crystal & symmetry & system & theory & remark & γ_surf [J/m²] \\
\hline
BiSc2O4Br & P4/mmm, no. 123 & (101) surface, t_film = 3.6 Å & r2SCAN & doubtful: it includes the strain energy of another functional's geometry & 0.6 \\
InGaP2 & P3m1 & (11-20) surface, 6.0 Å film & PBEsol+D3 & doubtful: it includes the strain energy of another functional's geometry & 0.9 \\